With r2SCAN, we obtain for a (2-1-11) slab of AlMo2Ge3 (space group P3212) a surface energy of 1.9 J m-2.

With r2SCAN, we obtain for a (100) slab of cristobalite-type PON (space group I212121) a surface energy of 1.3 J m-2.

With r²SCAN+rVV10, we obtain for a (001) slab of ordered CdGeAs1.5P0.5 (space group C2) a surface energy of 0.8 J m-2.

With r²SCAN+rVV10, we obtain for the (120) surface of Ag2HgSnSe4 (space group Pmn21) (remark: perhaps lowered by a distortion) a surface energy of 0.3 J m-2.

Calculations on a (103) slab of ordered ZnTe0.5S0.5 (space group I-42d) with r²SCAN+rVV10 yield a surface energy of 0.7 J m-2.

Calculations on a (101) slab of Ti6ON2 (space group P42/mnm) with r²SCAN+rVV10 yield a surface energy of 2.8 J m-2.

With r2SCAN, we obtain for a (10-11) slab of Rh4Ti3Li (space group R-3m) a surface energy of 2.0 J m-2.

Calculations on a (0001) slab of Nd6Ge3S14 (space group P3) with r²SCAN+rVV10 (remark: may be polar) yield a surface energy of 0.8 J m-2.

With r²SCAN+rVV10, we obtain for the (010) surface of K2Sn2Se5 (space group C2/c) a surface energy of 0.3 J m-2.

Calculations on a (321) slab of CuAl2-type Mn2B with r2SCAN yield a surface energy of 2.7 J m-2.

Calculations on a (010) slab of Ga3GeCN3 (space group Pm) with r2SCAN (remark: may be polar) yield a surface energy of 2.3 J m-2.

Calculations on a (110) slab of MnNiCuO4 (space group Imma) with r²SCAN+U yield a surface energy of 1.2 J m-2.

Calculations on a (122) slab of InBiS2 (space group Cmcm) with r²SCAN+rVV10 yield a surface energy of 0.3 J m-2.

With r2SCAN, we obtain for a (012) slab of TaCuNa2Se4 (space group Fddd) (remark: perhaps lowered by a distortion) a surface energy of 0.1 J m-2.

Calculations on a (01-12) slab of Ga5Ba6N (space group R-3c) with r2SCAN yield a surface energy of 0.6 J m-2.

Calculations on a (111) slab of pyrochlore Hf2La2O7 (space group Fd-3m) with r²SCAN+rVV10 yield a surface energy of 1.4 J m-2.